DFT results

La3Zn3Ga2 (space group Cmcm); r²SCAN; Re εr at 633 nm wavelength 0.15; imaginary permittivity ε″ at 633 nm 25
Rh₃Ni (space group I4/mmm, tetragonal); r²SCAN; Re εr at 633 nm wavelength -36; imaginary permittivity ε″ at 633 nm 36
Sc₄SbTe₃ (space group I4/mmm, tetragonal); r2SCAN+rVV10; Re εr at 633 nm wavelength 4.0; imaginary permittivity ε″ at 633 nm 5.7
Ga₂CuNi₉ (space group P4/mmm, tetragonal); r²SCAN; Re εr at 633 nm wavelength -9.9; imaginary permittivity ε″ at 633 nm 20
SrZn2AlGe (space group I4mm); r²SCAN; Re εr at 633 nm wavelength 4.1; imaginary permittivity ε″ at 633 nm 19
PdRh₂V (space group P4/mmm, tetragonal); r²SCAN; Re εr at 633 nm wavelength -14; imaginary permittivity ε″ at 633 nm 44
Pt₂Ir₂La₂P₃ (space group I4̄m2, tetragonal); r²SCAN; Re εr at 633 nm wavelength 6.3; imaginary permittivity ε″ at 633 nm 15
Al₃Ga₂Ba₃ (space group Cmcm, orthorhombic); r²SCAN; Re εr at 633 nm wavelength 5.8; imaginary permittivity ε″ at 633 nm 16
BiAg₅Pd₆ (space group Cmmm, orthorhombic); r²SCAN; Re εr at 633 nm wavelength -7.3; imaginary permittivity ε″ at 633 nm 18
Ag₃Mg₆Ba₂ (space group P6̄2m, hexagonal); r²SCAN; Re εr at 633 nm wavelength -13; imaginary permittivity ε″ at 633 nm 9.1
NiTi₆C₄ (space group Cmcm, orthorhombic); r²SCAN; Re εr at 633 nm wavelength 4.8; imaginary permittivity ε″ at 633 nm 15
Sn₂Au₄CuSr (space group R3̄m, rhombohedral); r²SCAN; Re εr at 633 nm wavelength -6.4; imaginary permittivity ε″ at 633 nm 18
PdMg₂Y (space group Cmcm, orthorhombic); r²SCAN; Re εr at 633 nm wavelength -11; imaginary permittivity ε″ at 633 nm 18
Al₄Cu₃Pd (space group P4/mmm, tetragonal); r²SCAN; Re εr at 633 nm wavelength -12; imaginary permittivity ε″ at 633 nm 31
Al₉Pd₃La₂ (space group Cmcm, orthorhombic); r²SCAN; Re εr at 633 nm wavelength 3.9; imaginary permittivity ε″ at 633 nm 28
ScCu2Zn5 (space group Immm); r²SCAN; Re εr at 633 nm wavelength -7.8; imaginary permittivity ε″ at 633 nm 21
TiCuGeAs (space group P4/nmm); r²SCAN; Re εr at 633 nm wavelength 6.7; imaginary permittivity ε″ at 633 nm 20
Ta2TeSe2 (space group C2/m); r2SCAN+rVV10; Re εr at 633 nm wavelength 7.1; imaginary permittivity ε″ at 633 nm 10
Zr₄CuS₈ (space group F4̄3m, cubic); r²SCAN; Re εr at 633 nm wavelength 15; imaginary permittivity ε″ at 633 nm 6.9
CuIrRhTa (space group F4̄3m, cubic); r²SCAN; Re εr at 633 nm wavelength 8.7; imaginary permittivity ε″ at 633 nm 20
Zn₇AuPt₂ (space group P3m1, trigonal); r²SCAN; Re εr at 633 nm wavelength -20; imaginary permittivity ε″ at 633 nm 9.1
Zn₄Mg₂Y (space group Immm, orthorhombic); r²SCAN; Re εr at 633 nm wavelength -13; imaginary permittivity ε″ at 633 nm 18
TaSc₃N₄ (space group Cmmm, orthorhombic); r²SCAN; Re εr at 633 nm wavelength -4.5; imaginary permittivity ε″ at 633 nm 2.0
La2Ni4PtGe3 (space group P-4m2); r²SCAN; Re εr at 633 nm wavelength -5.4; imaginary permittivity ε″ at 633 nm 18